First-principles data

[hybrid DFT (HSE06)] CuNa₂CsS₂ (I4/mmm, No. 139): calculated electronic band gap = 3.29 eV
[hybrid DFT (HSE06)] AgBSe2 (P21): calculated electronic band gap = 1.73 eV
[hybrid DFT (HSE06)] ordered Li₂ZnSn₀.₅Ge₀.₅ (P4̄m2, No. 115): calculated electronic band gap = 0.00 eV
[hybrid DFT (HSE06)] LiMn(PO4)(OH) (P-1): calculated electronic band gap = 2.63 eV